With DFT (PBEsol), we obtain for the (11-20) surface plane of Pt-Cu-Zn compound Pt2CuZn in R-3m (film 5.5 angstroms in thickness) a work function of 4.82 eV.
Calculations on the (101) surface plane of Ti-Fe-Ir compound Ti3FeIr2 in P4/mmm (film 5.6 angstroms in thickness) with TASK yield a work function of 3.08 eV.
With hybrid DFT (HSE06), we obtain for the (110) surface plane of Au-Cu-Zn compound AuCu2Zn in Pmm2 (film 10.8 angstroms in thickness) a work function of 4.77 eV.
With r2SCAN+SOC, we obtain for the (10-10) surface plane of La-Rh-Al-Sn compound La3RhAl3Sn2 in P-62m (film 19.3 angstroms in thickness) a work function of 3.05 eV.
With hybrid DFT (HSE06), we obtain for the (100) surface plane of Ba-Ca compound Ba8Ca in I4/mmm (film 12.8 angstroms in thickness) a work function of 2.31 eV.
With DFT (PBEsol), we obtain for the (010) surface of La3Ni4Ga2 in C2/m (8.4 Å film) a work function of 3.41 eV.
Calculations on the (001) surface plane of Cu4MnSe4 (copper manganese selenide) in I-42m (film 11.1 angstroms in thickness) with DFT (PBEsol) yield a work function of 4.35 eV.
With hybrid DFT (HSE06), we obtain for the (010) surface of Ba2CaIn2Sb4 in C2/m (10.2 Å film) a work function of 3.78 eV.
With DFT (r2SCAN), we obtain for the (110) surface plane of Sr-Ag-Ga compound Sr2AgGa in P4/mmm (film 5.4 angstroms in thickness) a work function of 2.54 eV.
With r2SCAN+SOC, we obtain for the (110) surface plane of Ta-Mo compound Ta2Mo3 in P4/mmm (film 9.0 angstroms in thickness) a work function of 4.58 eV.
Calculations on a (11-20) thin film of Ba-Pt compound Ba2Pt (about 9 Å thick, with palladium in place of the outermost platinum) with sX-LDA (remark: doubtful) yield a work function of 2.52 eV.
With hybrid DFT (HSE06), we obtain for the (100) surface plane of HfCoSi3 (hafnium cobalt silicide) in Cmmm (film 7.6 angstroms in thickness) a work function of 4.68 eV.
Calculations on the (110) surface plane of cubic Rb3Bi in Fm-3m (film 9.5 angstroms in thickness) with r2SCAN+SOC (remark: doubtful) yield a work function of 2.44 eV.
Calculations on the (11-20) surface of Sn2Si7C in R3m (7.7 Å film) with DFT (PBEsol) yield a work function of 4.50 eV.
Calculations on a two-dimensional structure of WReSSe3 in Pmn21 (1-layer) with rVV10 (remark: doubtful: the cells may differ in a second way, such as a distortion that only some of them made, so their differences needn't come from the stated change) yield a work function of 4.52 eV.
With BEEF-vdW, we obtain for a two-dimensional structure of NiNb2S4Se2 a work function of 5.64 eV.
Calculations on the (11-20) surface plane of Pt-Cu compound PtCu6 in R-3 (film 10.2 angstroms in thickness) with hybrid DFT (HSE06) yield a work function of 4.35 eV.
With OFR2, we obtain for the (110) surface plane of Fe-Ir-Ni compound Fe2Ir5Ni2 in C2/m (film 10.6 angstroms in thickness) (remark: not the ground state) a work function of 4.91 eV.
Calculations on the (10-10) surface plane of Zr-Cu-Al compound ZrCuAl in P-62m (film 17.0 angstroms in thickness) with hybrid DFT (HSE06) yield a work function of 3.47 eV.
With hybrid DFT (HSE06), we obtain for the (110) surface of YScPt2 in Fm-3m (9.5 Å film) a work function of 3.26 eV.
Calculations on the (001) surface of PdSbF6 in Fm-3m (12.5 Å film) with MGGAC yield a work function of 6.40 eV.
Calculations on the (100) surface plane of Zr-Ru-Pd-Ga compound ZrRuPdGa in I-4m2 (film 8.4 angstroms in thickness) with DFT (r2SCAN) yield a work function of 3.99 eV.
Calculations on the (101) surface plane of W-Mo compound W5Mo in P4/mmm (film 12.0 angstroms in thickness) with hybrid DFT (HSE06) yield a work function of 4.02 eV.
Calculations on the (101) surface plane of Ni-Fe compound NiFe in I41/amd (film 12.5 angstroms in thickness) with DFT (r2SCAN) yield a work function of 4.37 eV.